| crystal | case | functional | remark | solute binding energy relative to a substitutional site in bulk Cu, negative if bound [eV] |
|---|---|---|---|---|
| fcc Cu Σ3(111)[1-10] symmetrical tilt grain boundary with Ru solute | solute on the Cu site 2.1 Å away from the interface plane, boundary area of 0.66 nm² per solute atom | r2SCAN | this method missed its lab check | 0.05 |